{"formula": "adsorbed CO₂ on Si-terminated NbSi₂(101̄2)", "xc": "r2SCAN+rVV10//rev-vdW-DF2", "remark": "the same calculation in rev-vdW-DF2 missed its lab check; the surface itself rearranges; some starts fell apart, so it may be short-lived", "adsorption energy (negative if bound) [eV]": -0.64, "formation energy (against H2O(g), CH4(g) and H2(g)) [eV]": 1.68}